DFT results

According to DFT-LDA, Mo (Im-3m) has a mean density of states in a window of roughly ±0.2 eV centred on E<sub>F</sub> of 0.633 states/eV per atom and a Fermi-surface average of v<sub>F</sub> of 7.851 10⁵ m/s.
According to vdW-DF, Zn<sub>4</sub>HfSc<sub>3</sub> (P4/mmm) has a mean density of states in a window of roughly ±0.2 eV centred on E<sub>F</sub> of 0.926 states/eV per atom.
According to GGA-PBEsol, MoWTa<sub>6</sub> (I4/mmm) has a mean density of states in a window of roughly ±0.2 eV centred on E<sub>F</sub> of 1.070 states/eV per atom, a G<sub>Hill</sub> of 57.38 GPa, a polycrystalline Young's modulus (Hill) of 158.8 GPa, an elastic stiffness coefficient c<sub>11</sub> of 313.8 GPa, an elastic stiffness coefficient c<sub>12</sub> of 201.6 GPa and an elastic stiffness coefficient c<sub>13</sub> of 175.2 GPa.
According to r²SCAN, PdHf (P4/nmm) (ε<sub>biax</sub> = +3% in the (110) plane, all other strains zero) has a mean density of states in a window of roughly ±0.2 eV centred on E<sub>F</sub> of 0.872 states/eV per atom, a Fermi-surface average of v<sub>F</sub> of 2.352 10⁵ m/s, an elastic strain energy of 32.75 meV atom⁻¹ and a mean in-plane normal stress in the tension-positive convention of 8.689 GPa.
At the r²SCAN level, RuIrCu3Al5 (Cm) shows a mean density of states in a window of roughly ±0.2 eV centred on E<sub>F</sub> of 0.298 states/eV per atom.
At the TPSS level, delta-WN (P-6m2) (+1.5% strain applied along the [0001] axis) shows a mean density of states in a window of roughly ±0.2 eV centred on E<sub>F</sub> of 0.526 states/eV per atom and a Fermi-surface average of v<sub>F</sub> of 7.063 10⁵ m/s.
At the r²SCAN level, D019 Co<sub>3</sub>Mo (-2% strain applied along the [1-100] axis) shows a mean density of states in a window of roughly ±0.2 eV centred on E<sub>F</sub> of 0.668 states/eV per atom, a spin polarisation near the Fermi level of 21.24 % and a maximum local spin moment of 0.771 Bohr magnetons.
At the vdW-DF2 level, Ga<sub>2</sub>HgPtBa (I-4m2) (remark: doubtful: it relaxed to a cell whose proportions differ from the given one's by over 8%) shows a mean density of states in a window of roughly ±0.2 eV centred on E<sub>F</sub> of 0.554 states/eV per atom.
At the DFT-LDA level, Pt<sub>3</sub>RuZr<sub>2</sub>Si<sub>4</sub> (P-4m2) (under 15 GPa) shows a mean density of states in a window of roughly ±0.2 eV centred on E<sub>F</sub> of 0.331 states/eV per atom.
At the HSE level, CuLa<sub>2</sub>N<sub>3</sub> (Immm) (biaxially strained by -1.2% in the (100) plane) shows a mean density of states in a window of roughly ±0.2 eV centred on E<sub>F</sub> of 0.244 states/eV per atom, a maximum local spin moment of 0.091 Bohr magnetons and a mean in-plane normal stress in the tension-positive convention of -4.001 GPa.
At the DFT-LDA level, Hf<sub>2</sub>Se<sub>3</sub> (C2/m) shows a mean density of states in a window of roughly ±0.2 eV centred on E<sub>F</sub> of 0.409 states/eV per atom.
According to vdW-DF2, Cr<sub>4</sub>Mo<sub>2</sub>V<sub>3</sub> (P-3m1) ([1-100], [11-20] shear strain component = +3%) has a mean density of states in a window of roughly ±0.2 eV centred on E<sub>F</sub> of 0.604 states/eV per atom.
According to LAK, MoTa<sub>7</sub> (R-3m) has a mean density of states in a window of roughly ±0.2 eV centred on E<sub>F</sub> of 1.073 states/eV per atom.
At the DFT-LDA level, AgCa (Pm-3m) shows a mean density of states in a window of roughly ±0.2 eV centred on E<sub>F</sub> of 0.705 states/eV per atom, a Fermi-surface average of v<sub>F</sub> of 6.559 10⁵ m/s, a G<sub>Hill</sub> of 21.36 GPa, a polycrystalline Young's modulus (Hill) of 56.03 GPa, an elastic stiffness coefficient c<sub>11</sub> of 69.95 GPa and an elastic stiffness coefficient c<sub>12</sub> of 39.34 GPa.
According to GGA-PBEsol, HgKBr<sub>3</sub> (Pm-3m) has a mean density of states in a window of roughly ±0.2 eV centred on E<sub>F</sub> of 0.172 states/eV per atom.
According to HSE12s, NiCoFe<sub>2</sub>Mn (Fmm2) (-1% strain applied along the [010] axis) has a mean density of states in a window of roughly ±0.2 eV centred on E<sub>F</sub> of 0.297 states/eV per atom, a spin polarisation near the Fermi level of -29.77 % and a maximum local spin moment of 3.741 Bohr magnetons.
At the GGA-PBEsol level, PtAg<sub>2</sub>Sr<sub>2</sub>O<sub>2</sub>Se<sub>2</sub> (I4/mmm) shows a mean density of states in a window of roughly ±0.2 eV centred on E<sub>F</sub> of 0.382 states/eV per atom.
According to GGA-PBEsol, PbNiPt2O6 (Cmmm) has a mean density of states in a window of roughly ±0.2 eV centred on E<sub>F</sub> of 0.523 states/eV per atom.
At the TM level, Ru<sub>7</sub>Ir (Fm-3m) ([110], [001] shear strain component = +1.5%) shows a mean density of states in a window of roughly ±0.2 eV centred on E<sub>F</sub> of 1.003 states/eV per atom.
According to HSE03, Al<sub>2</sub>NiPt (I-4m2) has a mean density of states in a window of roughly ±0.2 eV centred on E<sub>F</sub> of 0.184 states/eV per atom, a Fermi-surface average of v<sub>F</sub> of 9.706 10⁵ m/s and a relative total energy (Fm-3m phase taken as zero) of 60.76 meV atom⁻¹.
At the HSE level, Sn<sub>4</sub>Ag<sub>2</sub>Au (C2/m) (ε<sub>biax</sub> = +3% in the (001) plane, all other strains zero) shows a mean density of states in a window of roughly ±0.2 eV centred on E<sub>F</sub> of 0.349 states/eV per atom.
At the r²SCAN level, CoCaSb<sub>2</sub> (P4/nmm) shows a mean density of states in a window of roughly ±0.2 eV centred on E<sub>F</sub> of 0.496 states/eV per atom, a spin polarisation near the Fermi level of -5.84 % and a maximum local spin moment of 0.987 Bohr magnetons.
At the HSE level, IrTiGe (P-6m2) shows a mean density of states in a window of roughly ±0.2 eV centred on E<sub>F</sub> of 0.489 states/eV per atom, a Fermi-surface average of v<sub>F</sub> of 5.743 10⁵ m/s, a G<sub>Hill</sub> of 87.41 GPa, a polycrystalline Young's modulus (Hill) of 231.6 GPa, a relative total energy (Pnma phase taken as zero) of 29.01 meV atom⁻¹ and a ν<sub>VRH</sub> of 0.325.
At the rSCAN level, Ga<sub>5</sub>N<sub>4</sub>P (I-4m2) (biaxially strained by +1% in the (001) plane) shows a mean density of states in a window of roughly ±0.2 eV centred on E<sub>F</sub> of 0.031 states/eV per atom.
According to DFT-LDA, InMnTi<sub>2</sub> (P4/mmm) (under 4 GPa) has a mean density of states in a window of roughly ±0.2 eV centred on E<sub>F</sub> of 0.450 states/eV per atom and a Fermi-surface average of v<sub>F</sub> of 2.582 10⁵ m/s.
At the r2SCAN-L level, B<sub>2</sub>Al<sub>2</sub>NP<sub>3</sub> (P3m1) (+0.5% strain applied along the [11-20] axis) shows a mean density of states in a window of roughly ±0.2 eV centred on E<sub>F</sub> of 0.033 states/eV per atom.
At the vdW-DF3-opt2 level, Mo<sub>3</sub>Ti (Fm-3m) shows a mean density of states in a window of roughly ±0.2 eV centred on E<sub>F</sub> of 0.789 states/eV per atom and a Fermi-surface average of v<sub>F</sub> of 5.780 10⁵ m/s.
At the optB86b-vdW level, Ni<sub>2</sub>Se<sub>3</sub> (R-3) shows a mean density of states in a window of roughly ±0.2 eV centred on E<sub>F</sub> of 0.601 states/eV per atom.
According to TASK, VO (P-62m) (in the TiO lattice) (remark: doubtful) has a mean density of states in a window of roughly ±0.2 eV centred on E<sub>F</sub> of 1.040 states/eV per atom, a spin polarisation near the Fermi level of 52.11 % and a maximum local spin moment of 2.287 Bohr magnetons.
According to GGA-PBEsol, SrRhCl6 (R-3m) has a mean density of states in a window of roughly ±0.2 eV centred on E<sub>F</sub> of 0.772 states/eV per atom, a spin polarisation near the Fermi level of -73.74 %, an elastic stiffness coefficient c<sub>11</sub> of 7.25 GPa, an elastic stiffness coefficient c<sub>12</sub> of 4.98 GPa, an elastic stiffness coefficient c<sub>13</sub> of 18.93 GPa and an elastic stiffness coefficient c<sub>33</sub> of 70.48 GPa.
At the r2SCAN+D3(BJ) level, ZnMgSc<sub>6</sub>O<sub>2</sub> (Fm-3m) (biaxially strained by -0.8% in the (110) plane) shows a mean density of states in a window of roughly ±0.2 eV centred on E<sub>F</sub> of 0.464 states/eV per atom, an elastic strain energy of 1.612 meV atom⁻¹ and a mean in-plane normal stress in the tension-positive convention of -1.943 GPa.
At the HISS level, Ni<sub>3</sub>Te<sub>4</sub> (R-3m) shows a mean density of states in a window of roughly ±0.2 eV centred on E<sub>F</sub> of 0.473 states/eV per atom.